DFT results

DFT (PBEsol) predicts that Ga substituting for Al in Ti6Al2N (space group P-3m1) (1 in 6) has a substitutional energy of -0.29 eV.
PBEsol+DMFT predicts that PdFe<sub>4</sub>Hf (space group F-43m) has a max. long-lived d moment (PM state) of 1.575 μB and a largest instantaneous d-shell moment m<sub>inst</sub> of 2.268 μB.
DFT (PBEsol) gives NaRbO (space group P4/nmm) a computed band-gap energy of 2.21 eV.
r2SCAN meta-GGA predicts that ZnNi<sub>2</sub>PdSc<sub>4</sub> (space group R-3m) has an atomic volume of 16.9 Å3/atom.